* sapphire (alumina), arsenic substituting for aluminum, in its lowest form at each charge: DFT-HSE06 (remark: not checked against measurements) ΔE^f (q = +2, E$_{F}$ = E$_{v}$, hydrostatic, ΔV/V$_{0}$ = -1.5%) 66 meV, ΔE^f (q = +2, E$_{F}$ = E$_{v}$, hydrostatic, ΔV/V$_{0}$ = +1.5%) -64 meV, strain-induced shift in formation energy under -2% in-plane biaxial strain on (001), q = +2, E$_{F}$ = E$_{VBM}$ 242 meV, strain-induced shift in formation energy under +2% in-plane biaxial strain on (001), q = +2, E$_{F}$ = E$_{VBM}$ 191 meV, strain-induced shift in formation energy for charge state q = +2 with E$_{F}$ at the valence band maximum, uniaxial stress along [100], ε = -1% 44 meV, strain-induced shift in formation energy for charge state q = +2 with E$_{F}$ at the valence band maximum, uniaxial stress along [100], ε = +1% 34 meV
* hexagonal La2O3 (space group P-3m1), Si on La's site next to interstitial H, in its lowest form at each charge: DFT-HSE06 (remark: not checked against measurements) ΔE^f (q = -2, E$_{F}$ = E$_{v}$, hydrostatic, ΔV/V$_{0}$ = -1.5%) 79 meV, ΔE^f (q = -2, E$_{F}$ = E$_{v}$, hydrostatic, ΔV/V$_{0}$ = +1.5%) -107 meV, strain-induced shift in formation energy under -2% in-plane biaxial strain on (001), q = -2, E$_{F}$ = E$_{VBM}$ 23 meV, strain-induced shift in formation energy under +2% in-plane biaxial strain on (001), q = -2, E$_{F}$ = E$_{VBM}$ -408 meV, E$_{form}$(ε = -1%) − E$_{form}$(ε = 0), uniaxial σ ∥ [100], q = -2, E$_{F}$ = E$_{V}$, lowest-energy orientation -74 meV, E$_{form}$(ε = +1%) − E$_{form}$(ε = 0), uniaxial σ ∥ [100], q = -2, E$_{F}$ = E$_{V}$, lowest-energy orientation -76 meV
* rock-salt tantalum carbide, chromium substituting for tantalum: DFT-PBEsol (remark: not checked against measurements) formation energy change ΔE$_{form}$ for a -1.5% hydrostatic change in cell volume -118 meV, formation energy change ΔE$_{form}$ for a +1.5% hydrostatic change in cell volume 107 meV, strain-induced change in formation energy, (001) biaxial strain of -2% -312 meV, strain-induced change in formation energy, (001) biaxial strain of +2% 203 meV, change in defect formation energy at -1% strain under uniaxial stress along [100] -60 meV, change in defect formation energy at +1% strain under uniaxial stress along [100] 47 meV
* baddeleyite (zirconia), rhenium substituting for zirconium, in its lowest form at each charge: DFT-HSE06 (remark: the supercell may bias an open shell's anisotropy; not checked against measurements) ΔE^f (q = +2, E$_{F}$ = E$_{v}$, hydrostatic, ΔV/V$_{0}$ = -1.5%) -109 meV, ΔE^f (q = +2, E$_{F}$ = E$_{v}$, hydrostatic, ΔV/V$_{0}$ = +1.5%) 74 meV, strain-induced shift in formation energy under -2% in-plane biaxial strain on (001), q = +2, E$_{F}$ = E$_{VBM}$ -462 meV, strain-induced shift in formation energy under +2% in-plane biaxial strain on (001), q = +2, E$_{F}$ = E$_{VBM}$ 243 meV, strain-induced shift in formation energy for charge state q = +2 with E$_{F}$ at the valence band maximum, uniaxial stress along [100], ε = -1% -92 meV, strain-induced shift in formation energy for charge state q = +2 with E$_{F}$ at the valence band maximum, uniaxial stress along [100], ε = +1% 88 meV
* β-silicon carbide, complex formed by the carbon vacancy and phosphorus substituting for silicon, in its lowest form at each charge: DFT-HSE06 (remark: not checked against measurements) ΔE^f (q = +2, E$_{F}$ = E$_{v}$, hydrostatic, ΔV/V$_{0}$ = -1.5%) -41 meV, ΔE^f (q = +2, E$_{F}$ = E$_{v}$, hydrostatic, ΔV/V$_{0}$ = +1.5%) 29 meV, E$_{f}$(ε) − E$_{f}$(0) for charge state q = +2 with E$_{F}$ at the VBM, biaxial strain ε = -2% in the (001) plane, most favorable orientation 20 meV, E$_{f}$(ε) − E$_{f}$(0) for charge state q = +2 with E$_{F}$ at the VBM, biaxial strain ε = +2% in the (001) plane, most favorable orientation 300 meV, E$_{form}$(ε = -1%) − E$_{form}$(ε = 0), uniaxial σ ∥ [110], q = +2, E$_{F}$ = E$_{V}$, lowest-energy orientation 67 meV, E$_{form}$(ε = +1%) − E$_{form}$(ε = 0), uniaxial σ ∥ [110], q = +2, E$_{F}$ = E$_{V}$, lowest-energy orientation 43 meV
* silicon, complex formed by a vacancy and a substitutional indium dopant, in its lowest form at each charge: DFT-HSE06 (remark: the spin is unsure) ΔE^f (q = -1, E$_{F}$ = E$_{v}$, hydrostatic, ΔV/V$_{0}$ = -1.5%) -117 meV, ΔE^f (q = -1, E$_{F}$ = E$_{v}$, hydrostatic, ΔV/V$_{0}$ = +1.5%) 101 meV, E$_{f}$(ε) − E$_{f}$(0) for charge state q = -1 with E$_{F}$ at the VBM, biaxial strain ε = -2% in the (001) plane, most favorable orientation -343 meV, E$_{f}$(ε) − E$_{f}$(0) for charge state q = -1 with E$_{F}$ at the VBM, biaxial strain ε = +2% in the (001) plane, most favorable orientation -43 meV, E$_{form}$(ε = -1%) − E$_{form}$(ε = 0), uniaxial σ ∥ [110], q = -1, E$_{F}$ = E$_{V}$, lowest-energy orientation -186 meV, E$_{form}$(ε = +1%) − E$_{form}$(ε = 0), uniaxial σ ∥ [110], q = -1, E$_{F}$ = E$_{V}$, lowest-energy orientation -64 meV
* gallium nitride, tungsten substituting for gallium, in its lowest form at each charge: DFT-HSE06 (remark: not checked against measurements) ΔE^f (q = +1, E$_{F}$ = E$_{v}$, hydrostatic, ΔV/V$_{0}$ = -1.5%) 97 meV, ΔE^f (q = +1, E$_{F}$ = E$_{v}$, hydrostatic, ΔV/V$_{0}$ = +1.5%) -93 meV, strain-induced shift in formation energy under -2% in-plane biaxial strain on (001), q = +1, E$_{F}$ = E$_{VBM}$ 327 meV, strain-induced shift in formation energy under +2% in-plane biaxial strain on (001), q = +1, E$_{F}$ = E$_{VBM}$ -188 meV, E$_{form}$(ε = -1%) − E$_{form}$(ε = 0), uniaxial σ ∥ [100], q = +1, E$_{F}$ = E$_{V}$, lowest-energy orientation 92 meV, E$_{form}$(ε = +1%) − E$_{form}$(ε = 0), uniaxial σ ∥ [100], q = +1, E$_{F}$ = E$_{V}$, lowest-energy orientation -20 meV
* iridium, substitutional beryllium dopant: DFT-PBEsol (remark: this method missed its lab check) formation energy change ΔE$_{form}$ for a -1.5% hydrostatic change in cell volume -140 meV, formation energy change ΔE$_{form}$ for a +1.5% hydrostatic change in cell volume 125 meV, strain-induced change in formation energy, (111) biaxial strain of -2% -335 meV, strain-induced change in formation energy, (111) biaxial strain of +2% 196 meV, change in defect formation energy at -1% strain under uniaxial stress along [100] -45 meV, change in defect formation energy at +1% strain under uniaxial stress along [100] 31 meV
* B2 ruthenium aluminide, tungsten substituting for aluminum: DFT-PBEsol (remark: not checked against measurements) formation energy change ΔE$_{form}$ for a -1.5% hydrostatic change in cell volume 68 meV, formation energy change ΔE$_{form}$ for a +1.5% hydrostatic change in cell volume -60 meV, strain-induced change in formation energy, (001) biaxial strain of -2% 117 meV, strain-induced change in formation energy, (001) biaxial strain of +2% -58 meV, change in defect formation energy at -1% strain under uniaxial stress along [100] 18 meV, change in defect formation energy at +1% strain under uniaxial stress along [100] -13 meV
* zinc-blende boron nitride, complex formed by an interstitial hydrogen atom and carbon substituting for boron, in its lowest form at each charge: DFT-HSE06 (remark: not checked against measurements) ΔE^f (q = +1, E$_{F}$ = E$_{v}$, hydrostatic, ΔV/V$_{0}$ = -1.5%) 160 meV, ΔE^f (q = +1, E$_{F}$ = E$_{v}$, hydrostatic, ΔV/V$_{0}$ = +1.5%) -156 meV, E$_{f}$(ε) − E$_{f}$(0) for charge state q = +1 with E$_{F}$ at the VBM, biaxial strain ε = -2% in the (001) plane, most favorable orientation 435 meV, E$_{f}$(ε) − E$_{f}$(0) for charge state q = +1 with E$_{F}$ at the VBM, biaxial strain ε = +2% in the (001) plane, most favorable orientation -146 meV, E$_{form}$(ε = -1%) − E$_{form}$(ε = 0), uniaxial σ ∥ [110], q = +1, E$_{F}$ = E$_{V}$, lowest-energy orientation 35 meV, E$_{form}$(ε = +1%) − E$_{form}$(ε = 0), uniaxial σ ∥ [110], q = +1, E$_{F}$ = E$_{V}$, lowest-energy orientation -137 meV
* wurtzite AlN (space group P63mc), Re on Al's site, in its lowest form at each charge: DFT-HSE06 (remark: not checked against measurements) ΔE$_{f}$ (q = 0) at a hydrostatic volume change ΔV/V$_{0}$ = -1.5% 81 meV, ΔE$_{f}$ (q = 0) at a hydrostatic volume change ΔV/V$_{0}$ = +1.5% -78 meV, strain-induced shift in formation energy under -2% in-plane biaxial strain on (001), charge state q = 0 339 meV, strain-induced shift in formation energy under +2% in-plane biaxial strain on (001), charge state q = 0 -310 meV, change in defect formation energy at -1% strain under uniaxial stress along [100] for charge state 0, most favorable orientation 57 meV, change in defect formation energy at +1% strain under uniaxial stress along [100] for charge state 0, most favorable orientation -59 meV
* InGaZnO4 (space group P2/m), Os on Ga's site, with its cations ordered, in its lowest form at each charge: DFT-HSE06 (remark: the spin is unsure; not checked against measurements) ΔE^f (q = +1, E$_{F}$ = E$_{v}$, hydrostatic, ΔV/V$_{0}$ = -1.5%) 109 meV, ΔE^f (q = +1, E$_{F}$ = E$_{v}$, hydrostatic, ΔV/V$_{0}$ = +1.5%) -101 meV, strain-induced shift in formation energy under -2% in-plane biaxial strain on (001), q = +1, E$_{F}$ = E$_{VBM}$ -33 meV, strain-induced shift in formation energy under +2% in-plane biaxial strain on (001), q = +1, E$_{F}$ = E$_{VBM}$ 34 meV, strain-induced shift in formation energy for charge state q = +1 with E$_{F}$ at the valence band maximum, uniaxial stress along [100], ε = -1% 2 meV, strain-induced shift in formation energy for charge state q = +1 with E$_{F}$ at the valence band maximum, uniaxial stress along [100], ε = +1% -3 meV
* fluorite-type cobalt disilicide, carbon substituting for silicon: DFT-PBEsol (remark: not checked against measurements) formation energy change ΔE$_{form}$ for a -1.5% hydrostatic change in cell volume -126 meV, formation energy change ΔE$_{form}$ for a +1.5% hydrostatic change in cell volume 115 meV, strain-induced change in formation energy, (001) biaxial strain of +2% 110 meV, change in defect formation energy at -1% strain under uniaxial stress along [100] -20 meV, change in defect formation energy at +1% strain under uniaxial stress along [100] 19 meV
* wurtzite ZnO (space group P63mc), vacancy of O next to a vacancy of O, in its lowest form at each charge: DFT-HSE06 (remark: the pair may not be bound; not checked against measurements) ΔE$_{f}$ (q = 0) at a hydrostatic volume change ΔV/V$_{0}$ = -1.5% -218 meV, ΔE$_{f}$ (q = 0) at a hydrostatic volume change ΔV/V$_{0}$ = +1.5% 184 meV, strain-induced shift in formation energy under -2% in-plane biaxial strain on (001), charge state q = 0 -386 meV, change in defect formation energy at -1% strain under uniaxial stress along [100] for charge state 0, most favorable orientation -50 meV, change in defect formation energy at +1% strain under uniaxial stress along [100] for charge state 0, most favorable orientation 44 meV
* HfO2 (space group Pca21), Si on Hf's site next to Si on Hf's site, in its lowest form at each charge: DFT-HSE06 (remark: not checked against measurements) ΔE$_{f}$ (q = 0) at a hydrostatic volume change ΔV/V$_{0}$ = -1.5% -192 meV, ΔE$_{f}$ (q = 0) at a hydrostatic volume change ΔV/V$_{0}$ = +1.5% 151 meV, strain-induced shift in formation energy under -2% in-plane biaxial strain on (001), charge state q = 0 -146 meV, strain-induced shift in formation energy under +2% in-plane biaxial strain on (001), charge state q = 0 -213 meV, ΔE$_{f}$ (q = 0) at -1% strain under uniaxial stress along [100] 113 meV, ΔE$_{f}$ (q = 0) at +1% strain under uniaxial stress along [100] -149 meV
* B20 cobalt monosilicide, tin substituting for cobalt: DFT-PBEsol (remark: not checked against measurements) formation energy change ΔE$_{form}$ for a -1.5% hydrostatic change in cell volume 346 meV, formation energy change ΔE$_{form}$ for a +1.5% hydrostatic change in cell volume -334 meV, strain-induced change in formation energy, (001) biaxial strain of -2% 566 meV, strain-induced change in formation energy, (001) biaxial strain of +2% -534 meV, change in defect formation energy at -1% strain under uniaxial stress along [100] 100 meV, change in defect formation energy at +1% strain under uniaxial stress along [100] -98 meV
* C (space group Fd-3m), As on C's site next to interstitial H, in its lowest form at each charge: DFT-HSE06 (remark: the pair may not be bound) ΔE^f (q = +1, E$_{F}$ = E$_{v}$, hydrostatic, ΔV/V$_{0}$ = -1.5%) 701 meV, ΔE^f (q = +1, E$_{F}$ = E$_{v}$, hydrostatic, ΔV/V$_{0}$ = +1.5%) -684 meV, E$_{f}$(ε) − E$_{f}$(0) for charge state q = +1 with E$_{F}$ at the VBM, biaxial strain ε = -2% in the (001) plane, most favorable orientation 1638 meV, E$_{f}$(ε) − E$_{f}$(0) for charge state q = +1 with E$_{F}$ at the VBM, biaxial strain ε = +2% in the (001) plane, most favorable orientation -1414 meV, E$_{form}$(ε = -1%) − E$_{form}$(ε = 0), uniaxial σ ∥ [110], q = +1, E$_{F}$ = E$_{V}$, lowest-energy orientation 359 meV, E$_{form}$(ε = +1%) − E$_{form}$(ε = 0), uniaxial σ ∥ [110], q = +1, E$_{F}$ = E$_{V}$, lowest-energy orientation -470 meV
* zinc-blende SiGe (space group F-43m), interstitial Fe, an ordered alloy, in its lowest form at each charge: DFT-HSE06 (remark: not checked against measurements) ΔE^f (q = +1, E$_{F}$ = E$_{v}$, hydrostatic, ΔV/V$_{0}$ = -1.5%) 59 meV, ΔE^f (q = +1, E$_{F}$ = E$_{v}$, hydrostatic, ΔV/V$_{0}$ = +1.5%) -56 meV, E$_{f}$(ε) − E$_{f}$(0) for charge state q = +1 with E$_{F}$ at the VBM, biaxial strain ε = -2% in the (001) plane, most favorable orientation 199 meV, E$_{f}$(ε) − E$_{f}$(0) for charge state q = +1 with E$_{F}$ at the VBM, biaxial strain ε = +2% in the (001) plane, most favorable orientation 74 meV, E$_{form}$(ε = -1%) − E$_{form}$(ε = 0), uniaxial σ ∥ [110], q = +1, E$_{F}$ = E$_{V}$, lowest-energy orientation 91 meV, E$_{form}$(ε = +1%) − E$_{form}$(ε = 0), uniaxial σ ∥ [110], q = +1, E$_{F}$ = E$_{V}$, lowest-energy orientation 14 meV
* monoclinic HZO (space group #7), complex formed by an interstitial hydrogen atom and aluminum substituting for zirconium, an ordered alloy, in its lowest form at each charge: DFT-HSE06 (remark: not checked against measurements) ΔE$_{f}$ (q = 0) at a hydrostatic volume change ΔV/V$_{0}$ = -1.5% -25 meV, ΔE$_{f}$ (q = 0) at a hydrostatic volume change ΔV/V$_{0}$ = +1.5% 10 meV, strain-induced shift in formation energy under -2% in-plane biaxial strain on (001), charge state q = 0 -128 meV, strain-induced shift in formation energy under +2% in-plane biaxial strain on (001), charge state q = 0 -3 meV, ΔE$_{f}$ (q = 0) at -1% strain under uniaxial stress along [100] 51 meV, ΔE$_{f}$ (q = 0) at +1% strain under uniaxial stress along [100] -65 meV
* C11b molybdenum disilicide, sulfur substituting for molybdenum: DFT-PBEsol (remark: not checked against measurements) formation energy change ΔE$_{form}$ for a -1.5% hydrostatic change in cell volume 130 meV, formation energy change ΔE$_{form}$ for a +1.5% hydrostatic change in cell volume -135 meV, strain-induced change in formation energy, (001) biaxial strain of -2% 191 meV, strain-induced change in formation energy, (001) biaxial strain of +2% -253 meV, change in defect formation energy at -1% strain under uniaxial stress along [100] 32 meV, change in defect formation energy at +1% strain under uniaxial stress along [100] -50 meV
* NiSi2 (space group Fm-3m), Zr on Ni's site: DFT-PBEsol (remark: not checked against measurements) formation energy change ΔE$_{form}$ for a -1.5% hydrostatic change in cell volume 285 meV, formation energy change ΔE$_{form}$ for a +1.5% hydrostatic change in cell volume -288 meV, change in defect formation energy at -1% strain under uniaxial stress along [100] 33 meV, change in defect formation energy at +1% strain under uniaxial stress along [100] -29 meV
* germanium, substitutional hafnium dopant, in its lowest form at each charge: DFT-HSE06 ΔE$_{f}$ (q = 0) at a hydrostatic volume change ΔV/V$_{0}$ = -1.5% 104 meV, ΔE$_{f}$ (q = 0) at a hydrostatic volume change ΔV/V$_{0}$ = +1.5% -101 meV, strain-induced shift in formation energy under -2% in-plane biaxial strain on (001), charge state q = 0 156 meV, strain-induced shift in formation energy under +2% in-plane biaxial strain on (001), charge state q = 0 -192 meV, ΔE$_{f}$ (q = 0) at -1% strain under uniaxial stress along [110] 39 meV, ΔE$_{f}$ (q = 0) at +1% strain under uniaxial stress along [110] -48 meV
* C-type scandium oxide, complex formed by an interstitial hydrogen atom and fluorine substituting for oxygen, in its lowest form at each charge: DFT-HSE06 (remark: the pair may not be bound; not checked against measurements) ΔE^f (q = +2, E$_{F}$ = E$_{v}$, hydrostatic, ΔV/V$_{0}$ = -1.5%) 78 meV, ΔE^f (q = +2, E$_{F}$ = E$_{v}$, hydrostatic, ΔV/V$_{0}$ = +1.5%) -79 meV, E$_{f}$(ε) − E$_{f}$(0) for charge state q = +2 with E$_{F}$ at the VBM, biaxial strain ε = -2% in the (001) plane, most favorable orientation 179 meV, E$_{f}$(ε) − E$_{f}$(0) for charge state q = +2 with E$_{F}$ at the VBM, biaxial strain ε = +2% in the (001) plane, most favorable orientation 22 meV, E$_{form}$(ε = -1%) − E$_{form}$(ε = 0), uniaxial σ ∥ [110], q = +2, E$_{F}$ = E$_{V}$, lowest-energy orientation 33 meV, E$_{form}$(ε = +1%) − E$_{form}$(ε = 0), uniaxial σ ∥ [110], q = +2, E$_{F}$ = E$_{V}$, lowest-energy orientation -9 meV
* rutile tin dioxide (space group #136), ruthenium substituting for tin, in its lowest form at each charge: DFT-HSE06 (remark: the supercell may bias an open shell's anisotropy; not checked against measurements) ΔE$_{f}$ (q = 0) at a hydrostatic volume change ΔV/V$_{0}$ = -1.5% -90 meV, ΔE$_{f}$ (q = 0) at a hydrostatic volume change ΔV/V$_{0}$ = +1.5% 87 meV, strain-induced shift in formation energy under -2% in-plane biaxial strain on (001), charge state q = 0 -182 meV, strain-induced shift in formation energy under +2% in-plane biaxial strain on (001), charge state q = 0 168 meV, ΔE$_{f}$ (q = 0) at -1% strain under uniaxial stress along [100] -18 meV, ΔE$_{f}$ (q = 0) at +1% strain under uniaxial stress along [100] 18 meV
* HfSiO4 (space group I41/amd), N on O's site, in its lowest form at each charge: DFT-HSE06 (remark: the supercell may bias an open shell's anisotropy; not checked against measurements) ΔE$_{f}$ (q = 0) at a hydrostatic volume change ΔV/V$_{0}$ = -1.5% 57 meV, ΔE$_{f}$ (q = 0) at a hydrostatic volume change ΔV/V$_{0}$ = +1.5% -55 meV, strain-induced shift in formation energy under -2% in-plane biaxial strain on (001), charge state q = 0 98 meV, strain-induced shift in formation energy under +2% in-plane biaxial strain on (001), charge state q = 0 -76 meV, change in defect formation energy at -1% strain under uniaxial stress along [100] for charge state 0, most favorable orientation -3 meV, change in defect formation energy at +1% strain under uniaxial stress along [100] for charge state 0, most favorable orientation -44 meV
* C-type yttrium oxide, complex formed by nitrogen substituting for oxygen and fluorine substituting for oxygen, in its lowest form at each charge: DFT-HSE06 (remark: the supercell may bias an open shell's anisotropy; not checked against measurements) ΔE^f (q = +1, E$_{F}$ = E$_{v}$, hydrostatic, ΔV/V$_{0}$ = -1.5%) 57 meV, ΔE^f (q = +1, E$_{F}$ = E$_{v}$, hydrostatic, ΔV/V$_{0}$ = +1.5%) -58 meV, E$_{f}$(ε) − E$_{f}$(0) for charge state q = +1 with E$_{F}$ at the VBM, biaxial strain ε = -2% in the (001) plane, most favorable orientation 48 meV, E$_{f}$(ε) − E$_{f}$(0) for charge state q = +1 with E$_{F}$ at the VBM, biaxial strain ε = +2% in the (001) plane, most favorable orientation -75 meV, E$_{form}$(ε = -1%) − E$_{form}$(ε = 0), uniaxial σ ∥ [110], q = +1, E$_{F}$ = E$_{V}$, lowest-energy orientation 4 meV, E$_{form}$(ε = +1%) − E$_{form}$(ε = 0), uniaxial σ ∥ [110], q = +1, E$_{F}$ = E$_{V}$, lowest-energy orientation -31 meV
* bixbyite indium oxide, complex formed by the oxygen vacancy and silicon substituting for indium, in its lowest form at each charge: DFT-HSE06 (remark: not checked against measurements) ΔE^f (q = +3, E$_{F}$ = E$_{v}$, hydrostatic, ΔV/V$_{0}$ = -1.5%) -56 meV, ΔE^f (q = +3, E$_{F}$ = E$_{v}$, hydrostatic, ΔV/V$_{0}$ = +1.5%) 33 meV, E$_{f}$(ε) − E$_{f}$(0) for charge state q = +3 with E$_{F}$ at the VBM, biaxial strain ε = -2% in the (001) plane, most favorable orientation -80 meV, E$_{f}$(ε) − E$_{f}$(0) for charge state q = +3 with E$_{F}$ at the VBM, biaxial strain ε = +2% in the (001) plane, most favorable orientation 18 meV, E$_{form}$(ε = -1%) − E$_{form}$(ε = 0), uniaxial σ ∥ [110], q = +3, E$_{F}$ = E$_{V}$, lowest-energy orientation -76 meV, E$_{form}$(ε = +1%) − E$_{form}$(ε = 0), uniaxial σ ∥ [110], q = +3, E$_{F}$ = E$_{V}$, lowest-energy orientation -61 meV
* β-Ga2O3 (space group C2/m), F on O's site next to N on O's site, in its lowest form at each charge: DFT-HSE06 (remark: the supercell may bias an open shell's anisotropy; not checked against measurements) ΔE^f (q = +1, E$_{F}$ = E$_{v}$, hydrostatic, ΔV/V$_{0}$ = -1.5%) 63 meV, ΔE^f (q = +1, E$_{F}$ = E$_{v}$, hydrostatic, ΔV/V$_{0}$ = +1.5%) -65 meV, strain-induced shift in formation energy under -2% in-plane biaxial strain on (001), q = +1, E$_{F}$ = E$_{VBM}$ 158 meV, strain-induced shift in formation energy under +2% in-plane biaxial strain on (001), q = +1, E$_{F}$ = E$_{VBM}$ -84 meV, strain-induced shift in formation energy for charge state q = +1 with E$_{F}$ at the valence band maximum, uniaxial stress along [100], ε = -1% 1 meV, strain-induced shift in formation energy for charge state q = +1 with E$_{F}$ at the valence band maximum, uniaxial stress along [100], ε = +1% 0 meV
* argutite (germanium dioxide), tungsten substituting for germanium, in its lowest form at each charge: DFT-HSE06 (remark: the supercell may bias an open shell's anisotropy; not checked against measurements) ΔE^f (q = +1, E$_{F}$ = E$_{v}$, hydrostatic, ΔV/V$_{0}$ = -1.5%) 134 meV, ΔE^f (q = +1, E$_{F}$ = E$_{v}$, hydrostatic, ΔV/V$_{0}$ = +1.5%) -127 meV, strain-induced shift in formation energy under -2% in-plane biaxial strain on (001), q = +1, E$_{F}$ = E$_{VBM}$ 114 meV, strain-induced shift in formation energy under +2% in-plane biaxial strain on (001), q = +1, E$_{F}$ = E$_{VBM}$ -82 meV, strain-induced shift in formation energy for charge state q = +1 with E$_{F}$ at the valence band maximum, uniaxial stress along [100], ε = -1% 7 meV, strain-induced shift in formation energy for charge state q = +1 with E$_{F}$ at the valence band maximum, uniaxial stress along [100], ε = +1% -20 meV
* C54-titanium disilicide, aluminum substituting for titanium: DFT-PBEsol (remark: not checked against measurements) formation energy change ΔE$_{form}$ for a -1.5% hydrostatic change in cell volume 20 meV, formation energy change ΔE$_{form}$ for a +1.5% hydrostatic change in cell volume -23 meV, strain-induced change in formation energy, (001) biaxial strain of -2% -50 meV, strain-induced change in formation energy, (001) biaxial strain of +2% -16 meV, change in defect formation energy at -1% strain under uniaxial stress along [100] -25 meV, change in defect formation energy at +1% strain under uniaxial stress along [100] 16 meV
* nickel, substitutional iron dopant: RPBE (remark: this method missed its lab check) formation energy change ΔE$_{form}$ for a -1.5% hydrostatic change in cell volume 16 meV, formation energy change ΔE$_{form}$ for a +1.5% hydrostatic change in cell volume -15 meV, strain-induced change in formation energy, (111) biaxial strain of -2% 32 meV, strain-induced change in formation energy, (111) biaxial strain of +2% -25 meV, change in defect formation energy at -1% strain under uniaxial stress along [100] 3 meV, change in defect formation energy at +1% strain under uniaxial stress along [100] -3 meV
* alpha-quartz silica, interstitial iron atom, in its lowest form at each charge: DFT-HSE06 (remark: the supercell may bias an open shell's anisotropy; not checked against measurements) ΔE^f (q = +1, E$_{F}$ = E$_{v}$, hydrostatic, ΔV/V$_{0}$ = -1.5%) 36 meV, ΔE^f (q = +1, E$_{F}$ = E$_{v}$, hydrostatic, ΔV/V$_{0}$ = +1.5%) -30 meV, strain-induced shift in formation energy under -2% in-plane biaxial strain on (001), q = +1, E$_{F}$ = E$_{VBM}$ 117 meV, strain-induced shift in formation energy under +2% in-plane biaxial strain on (001), q = +1, E$_{F}$ = E$_{VBM}$ -77 meV, E$_{form}$(ε = -1%) − E$_{form}$(ε = 0), uniaxial σ ∥ [100], q = +1, E$_{F}$ = E$_{V}$, lowest-energy orientation 17 meV, E$_{form}$(ε = +1%) − E$_{form}$(ε = 0), uniaxial σ ∥ [100], q = +1, E$_{F}$ = E$_{V}$, lowest-energy orientation -28 meV